Calculations on an In atom (bonded to 5 O; to 6 O without the defect; 2.71 Å from the defect) at an O vacancy holding two H (charge +2; as one H on metal and a hydroxyl; the missing O was bonded to 1 In, 1 Ga and 2 Zn; nearest metals Ga at 1.8 Å, Zn at 2.1 Å, In at 2.3 Å, Zn at 2.5 Å and Zn at 3.3 Å) in InGaZnO4 (amorphous, quench rate = 270 K/ps) with r2SCAN meta-GGA (remark: such values missed their lab check, which had only other elements; a learned potential made the glass) yield a ¹¹⁵In quadrupolar coupling constant C_Q of 326 MHz and an EFG asymmetry parameter η of 0.09.